compound  method  remark  result
amorphous (Ta₂O₅)₀.₆₁(La₂O₃)₀.₂₉₅(HfO₂)₀.₀₉₅  r²SCAN with HSE06's shift  a learned potential made the glass  computed Tauc bandgap Eg 4.94 eV; RI at 633 nm 2.076
amorphous Si₀.₆₈B₀.₂₇Zr₀.₀₅O₀.₅₉N₀.₈₅  r²SCAN with HSE06's shift  a learned potential made the glass  computed Tauc bandgap Eg 3.85 eV; RI at 633 nm 1.854
amorphous Hf₀.₅Al₀.₃₉Si₀.₁₁O₁.₄₇₅N₀.₂₂  r²SCAN with HSE06's shift  a learned potential made the glass  computed Tauc bandgap Eg 4.65 eV; RI at 633 nm 1.983
amorphous Hf65Nb35 oxide  r²SCAN with HSE06's shift  a learned potential made the glass  computed Tauc bandgap Eg 4.31 eV; RI at 633 nm 2.184
amorphous Si₀.₇Zr₀.₁₆Sr₀.₁₄O₀.₅₅₆N₀.₈₆₉  r²SCAN with HSE06's shift  a learned potential made the glass  computed Tauc bandgap Eg 3.98 eV; RI at 633 nm 1.981
amorphous As45Ge25Se30  r²SCAN with HSE06's shift  a learned potential made the glass; this method failed a lab check: Tauc gap, between like materials  computed Tauc bandgap Eg 0.911 eV
amorphous Hf67Ta33 oxide  r²SCAN with HSE06's shift  a learned potential made the glass  computed Tauc bandgap Eg 4.86 eV; RI at 633 nm 2.114
amorphous Sb₅Se₈₂S₁₃ (at.%)  r²SCAN with HSE06's shift  a learned potential made the glass; this method failed a lab check: Tauc gap, between like materials  computed Tauc bandgap Eg 1.51 eV
amorphous La₀.₅₅Al₀.₃₁Hf₀.₁₄O₀.₉₂N₀.₄₃₃  r²SCAN with HSE06's shift  a learned potential made the glass  computed Tauc bandgap Eg 3.54 eV; RI at 633 nm 2.180
amorphous (In₂O₃)₀.₃₈₉(SnO₂)₀.₃₄₇(WO₃)₀.₂₆₄  r²SCAN with HSE06's shift  a learned potential made the glass  computed Tauc bandgap Eg 3.21 eV; RI at 633 nm 2.075
amorphous (Ta₂O₅)₀.₈₁(Al₂O₃)₀.₁₉  r²SCAN with HSE06's shift  a learned potential made the glass  computed Tauc bandgap Eg 4.66 eV; RI at 633 nm 2.025
amorphous Si₀.₆₆Al₀.₃₄O₁.₆₄₄N₀.₁₂₄  r²SCAN with HSE06's shift  a learned potential made the glass  computed Tauc bandgap Eg 6.22 eV; RI at 633 nm 1.552
amorphous Si₀.₆₈Ca₀.₃₂O₀.₅₄₇N₀.₇₅₅  r²SCAN with HSE06's shift  a learned potential made the glass  computed Tauc bandgap Eg 4.82 eV; RI at 633 nm 1.869
amorphous Si₀.₉₄Al₀.₀₆O₀.₂₃₇N₁.₁₅₆  r²SCAN with HSE06's shift  a learned potential made the glass  computed Tauc bandgap Eg 4.80 eV; RI at 633 nm 1.974
amorphous (HfO₂)₀.₅₅₉(SiO₂)₀.₃₂₄(La₂O₃)₀.₁₁₇  r²SCAN with HSE06's shift  a learned potential made the glass  computed Tauc bandgap Eg 5.81 eV; RI at 633 nm 1.913
amorphous Ga₆Ge₁₁Te₆₆Se₁₇ (at.%)  r²SCAN with HSE06's shift  a learned potential made the glass; this method failed a lab check: Tauc gap, between like materials  computed Tauc bandgap Eg 0.745 eV
amorphous In69Hf21W10 oxide  r²SCAN with HSE06's shift  a learned potential made the glass  computed Tauc bandgap Eg 3.39 eV; RI at 633 nm 2.091
amorphous Sn78Hf22 oxide  r²SCAN with HSE06's shift  a learned potential made the glass  computed Tauc bandgap Eg 2.84 eV; RI at 633 nm 2.059
amorphous Ge₁₆As₁₁Se₇₃ (at.%)  r²SCAN with HSE06's shift  a learned potential made the glass; this method failed a lab check: Tauc gap, between like materials  computed Tauc bandgap Eg 1.64 eV
amorphous (La₂O₃)₀.₉₃(Al₂O₃)₀.₀₇  r²SCAN with HSE06's shift  a learned potential made the glass  computed Tauc bandgap Eg 4.96 eV; RI at 633 nm 2.055
amorphous (SiO₂)₀.₇₅₈(Al₂O₃)₀.₁₆₈(B₂O₃)₀.₀₇₅  r²SCAN with HSE06's shift  a learned potential made the glass  computed Tauc bandgap Eg 6.82 eV; RI at 633 nm 1.498
amorphous Ge₃₀Se₄₀S₃₀ (at.%)  r²SCAN with HSE06's shift  a learned potential made the glass; this method failed a lab check: Tauc gap, between like materials  computed Tauc bandgap Eg 1.65 eV
amorphous In₁₈Ga₈Te₇₄ (at.%)  r²SCAN with HSE06's shift  a learned potential made the glass; this method failed a lab check: Tauc gap, between like materials  computed Tauc bandgap Eg 0.803 eV
amorphous Ge₄₀Se₂₈S₃₂ (at.%)  r²SCAN with HSE06's shift  a learned potential made the glass; this method failed a lab check: Tauc gap, between like materials  computed Tauc bandgap Eg 1.44 eV
amorphous Ge₃₇As₁₆Se₂₂S₂₅ (at.%)  r²SCAN with HSE06's shift  a learned potential made the glass; this method failed a lab check: Tauc gap, between like materials  computed Tauc bandgap Eg 1.08 eV
amorphous La₀.₅Al₀.₂₉Hf₀.₂₁O₀.₈₇₁N₀.₄₉  r²SCAN with HSE06's shift  a learned potential made the glass  computed Tauc bandgap Eg 3.58 eV; RI at 633 nm 2.193
amorphous Si₀.₉₃Al₀.₀₇O₀.₈₂₄N₀.₇₆₁  r²SCAN with HSE06's shift  a learned potential made the glass  computed Tauc bandgap Eg 4.88 eV; RI at 633 nm 1.744
melt-quenched amorphous Si38.9O27.5N33.6  r²SCAN with HSE06's shift  a learned potential made the glass  computed Tauc bandgap Eg 4.80 eV; RI at 633 nm 1.821
amorphous Ge₆As₃₁Te₅₆S₇ (at.%)  r²SCAN with HSE06's shift  a learned potential made the glass; this method failed a lab check: Tauc gap, between like materials  computed Tauc bandgap Eg 0.758 eV
amorphous Ga₂₀Ge₄₄Se₃₆ (at.%)  r²SCAN with HSE06's shift  a learned potential made the glass; this method failed a lab check: Tauc gap, between like materials  computed Tauc bandgap Eg 0.780 eV
amorphous (Al₂O₃)₀.₃₅₁(SiO₂)₀.₃₆₅(TiO₂)₀.₁₄₉(HfO₂)₀.₁₃₅  r²SCAN with HSE06's shift  a learned potential made the glass  computed Tauc bandgap Eg 4.37 eV; RI at 633 nm 1.729
amorphous (HfO₂)₀.₇₆₅(Al₂O₃)₀.₂₃₅  r²SCAN with HSE06's shift  a learned potential made the glass  computed Tauc bandgap Eg 5.61 eV; RI at 633 nm 1.964